Calculated properties

[G0W0@ωB97X-D3(BJ)//ωB97X-D3(BJ)] gaseous ZnEt(tBu), name: (tert-butyl)(ethyl)zinc (remark: not checked against measurements): electron binding energy of occupied level 8, numbered downward from the highest with degenerate levels taken together = 14.2 eV, electron binding energy of occupied level 9, numbered downward from the highest with degenerate levels taken together = 14.7 eV, electron binding energy of occupied level 10, numbered downward from the highest with degenerate levels taken together = 14.8 eV, electron binding energy of occupied level 11, numbered downward from the highest with degenerate levels taken together = 14.8 eV, electron binding energy of occupied level 12, numbered downward from the highest with degenerate levels taken together = 15.2 eV, electron binding energy of occupied level 13, numbered downward from the highest with degenerate levels taken together = 16.1 eV
[G0W0@ωB97X-D3(BJ)//ωB97X-D3(BJ)] gaseous GeMe3F, name: fluorotrimethylgermane (remark: not checked against measurements): electron binding energy of occupied level 8, numbered downward from the highest with degenerate levels taken together = 22.5 eV, electron binding energy of occupied level 9, numbered downward from the highest with degenerate levels taken together = 23.3 eV, electron binding energy of occupied level 10, numbered downward from the highest with degenerate levels taken together = 35.0 eV
[G0W0@ωB97X-D3(BJ)//ωB97X-D3(BJ)] gaseous Ga(MeCp), name: (methylcyclopentadienyl)gallium (remark: not checked against measurements): electron binding energy of occupied level 8, numbered downward from the highest with degenerate levels taken together = 14.6 eV, electron binding energy of occupied level 9, numbered downward from the highest with degenerate levels taken together = 14.8 eV, electron binding energy of occupied level 10, numbered downward from the highest with degenerate levels taken together = 16.7 eV, electron binding energy of occupied level 11, numbered downward from the highest with degenerate levels taken together = 17.6 eV, electron binding energy of occupied level 12, numbered downward from the highest with degenerate levels taken together = 18.0 eV, electron binding energy of occupied level 13, numbered downward from the highest with degenerate levels taken together = 21.3 eV
[G0W0@ωB97X-D3(BJ)//ωB97X-D3(BJ)] gaseous GaMe3(CO), name: carbonyltrimethylgallium (remark: not checked against measurements): electron binding energy of occupied level 8, numbered downward from the highest with degenerate levels taken together = 21.4 eV, electron binding energy of occupied level 9, numbered downward from the highest with degenerate levels taken together = 21.9 eV, electron binding energy of occupied level 10, numbered downward from the highest with degenerate levels taken together = 25.0 eV, electron binding energy of occupied level 11, numbered downward from the highest with degenerate levels taken together = 36.6 eV
[G0W0@ωB97X-D3(BJ)//ωB97X-D3(BJ)] gaseous SbPhCl2, name: dichloro(phenyl)antimony (remark: not checked against measurements): electron binding energy of occupied level 8, numbered downward from the highest with degenerate levels taken together = 13.0 eV, electron binding energy of occupied level 9, numbered downward from the highest with degenerate levels taken together = 13.3 eV, electron binding energy of occupied level 10, numbered downward from the highest with degenerate levels taken together = 14.0 eV, electron binding energy of occupied level 11, numbered downward from the highest with degenerate levels taken together = 14.9 eV, electron binding energy of occupied level 12, numbered downward from the highest with degenerate levels taken together = 15.6 eV, electron binding energy of occupied level 13, numbered downward from the highest with degenerate levels taken together = 17.1 eV
[G0W0@ωB97X-D3(BJ)//ωB97X-D3(BJ)] gaseous Sn(dmae)2, name: bis(2-dimethylaminoethoxo)tin (remark: not checked against measurements): electron binding energy of occupied level 8, numbered downward from the highest with degenerate levels taken together = 12.8 eV, electron binding energy of occupied level 9, numbered downward from the highest with degenerate levels taken together = 13.3 eV, electron binding energy of occupied level 10, numbered downward from the highest with degenerate levels taken together = 13.3 eV, electron binding energy of occupied level 11, numbered downward from the highest with degenerate levels taken together = 14.2 eV, electron binding energy of occupied level 12, numbered downward from the highest with degenerate levels taken together = 14.3 eV, electron binding energy of occupied level 13, numbered downward from the highest with degenerate levels taken together = 14.7 eV
[G0W0@ωB97X-D3(BJ)//ωB97X-D3(BJ)] gaseous GaCl2(NiPr2), name: dichloro(diisopropylamido)gallium (remark: not checked against measurements): electron binding energy of occupied level 8, numbered downward from the highest with degenerate levels taken together = 12.9 eV, electron binding energy of occupied level 9, numbered downward from the highest with degenerate levels taken together = 12.9 eV, electron binding energy of occupied level 10, numbered downward from the highest with degenerate levels taken together = 13.7 eV, electron binding energy of occupied level 11, numbered downward from the highest with degenerate levels taken together = 14.0 eV, electron binding energy of occupied level 12, numbered downward from the highest with degenerate levels taken together = 14.5 eV, electron binding energy of occupied level 13, numbered downward from the highest with degenerate levels taken together = 15.1 eV
[G0W0@ωB97X-D3(BJ)//ωB97X-D3(BJ)] gaseous SeH(NHMe), name: hydrido(methylamido)selenium (remark: not checked against measurements): electron binding energy of occupied level 8, numbered downward from the highest with degenerate levels taken together = 21.1 eV, electron binding energy of occupied level 9, numbered downward from the highest with degenerate levels taken together = 22.8 eV, electron binding energy of occupied level 10, numbered downward from the highest with degenerate levels taken together = 28.0 eV